## triclinic Sr3FeNb2O9 (P-1, #2)
r²SCAN+U results
band-gap shift per unit pressure: -32.3 meV/GPa
calculated V(dE_g/dV): 4.74 eV
log-log slope of magnetic moment versus volume: -0.09
bulk modulus −V(∂P/∂V): 147 GPa